crystal & symmetry & system & lab value & theory & room-temperature resistivity [μΩ cm] \\
\hline
Ti$_3$AuZn$_2$ & P4mm, #99 & - & - & PBEsol & 64.0 \\
BaSrCu$_2$Si$_2$ & P-3m1, #164 & at the lattice parameters of BaCaCu$_2$Si$_2$ & - & r²SCAN & 25.9 \\
Sr2PtZn & Amm2 & - & - & PBEsol & 19.5 \\
Ru$_2$SiP & P4/mmm, #123 & - & - & r²SCAN & 27.4 \\
SrMgPdZn & R3m, #160 & - & - & PBEsol & 14.9 \\
IrCuAl$_4$ & R-3m, #166 & - & - & PBEsol & 8.7 \\
fluorite-type cobalt disilicide & - & (110) in-plane biaxial strain of +3%, no out-of-plane cell relaxation & unstrained CoSi2 (fluorite, Fm-3m): resistivity 15 μΩ cm (298 K, approximate) & PBEsol & 11.7 \\
ZrPdAl2 & Cmcm & - & - & PBEsol & 25.0 \\
YIrInGa4 & P4/mmm & - & - & PBEsol & 17.0 \\
Zr$_2$InC & R3m, #160 & at the lattice parameters of Nb$_2$InC & - & r²SCAN & 12.1 \\
MgScCuZn & F-43m, #216 & - & - & PBEsol & 14.5 \\
La$_2$Sc$_2$Si$_2$N & I4/mmm, #139 & - & - & r²SCAN & 160.6 \\